Q: What does PBEsol on rescaled r²SCAN geometries give for a free-standing [2-1-10] NW (diameter 1.91 nm) of molybdenum phosphide (MoP) in P-6m2 (Mo32P32 per period, 64 atoms in total) (remark: not checked against measurements)?
A: The formation energy per atom relative to the parent bulk crystal at 0 K is 0.484 eV atom⁻¹ and the excess energy per unit nominal surface area at 0 K is 2.60 J m⁻².

Task: estimate the RPBE on rescaled r²SCAN geometries result for a free-standing [100] NW (diameter 1.28 nm) of titanium aluminide (TiAl) in P4/mmm (indices of the four-atom cell, 32 atoms per repeat, Al16Ti16) (remark: not checked against measurements).
Answer: formation energy per atom relative to the parent bulk crystal at 0 K 0.615 eV atom⁻¹ and excess energy per unit nominal surface area at 0 K 1.92 J m⁻²

Task: estimate the RPBE on rescaled r²SCAN geometries result for a substrate-free layer, 5.38 nm thick, parallel to the (001) plane of zirconium trialuminide (Al3Zr) in I4/mmm (D0_23 structure, 37-layer slab, both surfaces Al-terminated, cut plane 2.14 Å above the next mixed Al/Zr layer) (remark: not checked against measurements).
Answer: energy ΔE above the bulk crystal at T = 0 K with Al metal as the reservoir for atoms in excess of stoichiometry 0.049 eV atom⁻¹ and E_excess/A_nominal at 0 K (surplus atoms vs. metallic Al) 1.20 J m⁻²

Q: What does PBEsol on rescaled r²SCAN geometries give for a substrate-free layer, 0.47 nm thick, parallel to the (110) plane of tantalum nitride (TaN) in Fm-3m (number of atomic layers N = 3) (remark: not checked against measurements)?
A: The formation energy per atom relative to the parent bulk crystal at 0 K is 0.661 eV atom⁻¹ and the excess energy per unit nominal surface area at 0 K is 2.35 J m⁻².

Task: estimate the DFT-r2SCAN result for a free-standing [100] NW (diameter 0.63 nm) of Ru2Al3 in I4/mmm (Al4Ru3 per period, 7 atoms in total) (remark: not checked against measurements; magnetic here, unlike the bulk, perhaps spuriously).
Answer: energy ΔE above the bulk crystal at T = 0 K with Ru metal as the reservoir for atoms in excess of stoichiometry 1.415 eV atom⁻¹ and E_excess/A_nominal at 0 K (surplus atoms vs. metallic Ru) 2.62 J m⁻²

Q: What does RPBE on rescaled r²SCAN geometries give for a free-standing [0001] NW (diameter 1 nm) of rhenium (Re) in P63/mmc (24 atoms per unit cell) (remark: not checked against measurements)?
A: The formation energy per atom relative to the parent bulk crystal at 0 K is 1.095 eV atom⁻¹ and the excess energy per unit nominal surface area at 0 K is 2.94 J m⁻².

Task: estimate the DFT-r2SCAN result for a substrate-free layer, 1.83 nm thick, parallel to the (001) plane of zirconium disilicide (ZrSi2) in Cmcm (number of atomic layers N = 10) (remark: not checked against measurements).
Answer: formation energy per atom relative to the parent bulk crystal at 0 K 0.173 eV atom⁻¹ and excess energy per unit nominal surface area at 0 K 1.52 J m⁻²

Q: What does PBEsol on rescaled r²SCAN geometries give for a free-standing [100] NW (diameter 0.47 nm) of platinum dialuminide (PtAl2) in Fm-3m (Al4Pt2 per period, 6 atoms in total) (remark: not checked against measurements)?
A: The formation energy per atom relative to the parent bulk crystal at 0 K is 1.567 eV atom⁻¹ and the excess energy per unit nominal surface area at 0 K is 1.73 J m⁻².